Calculated properties

RS-DDH predicts that La2TaNbO8 (C2) has a calculated band gap of 5.85 eV. r2SCAN meta-GGA gives a (11-20)-oriented Cr2WMoN4 surface (P-6m2) (t_film = 5.6 Å) (remark: doubtful) a calculated band gap of 0.00 eV. HSE06 hybrid DFT predicts that Ta2NiGe (P2_1/m) has a calculated band gap of 0.00 eV. DFT (PBEsol) gives TiVO4 (P21/m) a calculated band gap of 0.16 eV. MVS predicts that dicobalt silicide (Pnma) has a calculated band gap of 0.00 eV. Experimentally, it has a band gap of 0 eV (metallic, no gap). HSE06 hybrid DFT predicts that a (100)-oriented Ti2TaNbN4 surface (I4/mmm) (t_film = 4.3 Å) has a calculated band gap of 0.00 eV. r2SCAN meta-GGA gives a (001)-oriented NaRuPb2O6 surface (P2_1/c) (t_film = 4.0 Å) a calculated band gap of 0.56 eV. HSE06 hybrid DFT gives Al2PN (P4/mmm) a calculated band gap of 0.00 eV. r2SCAN+rVV10+SOC gives a (110)-oriented Cs2Al2P2S surface (C2/m) (t_film = 11.2 Å) a calculated band gap of 2.40 eV. PBEsol+DMFT gives a (0001)-oriented ScFe6Ge4 surface (R-3m) (t_film = 19.6 Å) (remark: not the ground state) a calculated band gap of 0.00 eV. HSE06 hybrid DFT predicts that a (100)-oriented Ba2OHI surface (C2/m) (t_film = 6.1 Å) has a calculated band gap of 4.08 eV. HSE06 hybrid DFT predicts that a (110)-oriented ScZr4N5 surface (I4/m) (t_film = 10.1 Å) has a calculated band gap of 0.00 eV. HSE06 hybrid DFT predicts that GeC2Sn3Si2 (P1) has a calculated band gap of 0.94 eV. rev-vdW-DF2 gives Bi3S4 (C2/m) a calculated band gap of 0.00 eV. AM05 predicts that a (001) film of Sc3Se (thickness ~8 Å, In replacing the outermost Sc atoms) has a calculated band gap of 0.00 eV. DFT (PBEsol) gives Cs2SrGe2Se4 (C2/m) a calculated band gap of 0.70 eV. SOGGA predicts that Ti3Ir2Ge3 (P-62m) has a calculated band gap of 0.00 eV. HSE06 hybrid DFT predicts that In2BiSbS4 (P2/m) has a calculated band gap of 0.00 eV. N12 gives a sheet of NaH2I (P21/m) (2 layers) a calculated band gap of 4.34 eV. HSE06 hybrid DFT predicts that a (010)-oriented TiAs2-type hafnium diantimonide surface (t_film = 11.2 Å) has a calculated band gap of 0.00 eV. HSEsol gives the (010) surface of In3Al2N3P2 (Cm) (5.4 Å film) a calculated band gap of 1.35 eV. DFT (PBEsol) predicts that CsMgP (P4/nmm) has a calculated band gap of 1.27 eV. HSE06 hybrid DFT predicts that Sn8Se7S (P1) has a calculated band gap of 1.00 eV. N12-SX gives a (001)-oriented orthorhombic potassium cyanide surface (Pmmn) (t_film = 10.5 Å) a calculated band gap of 6.34 eV.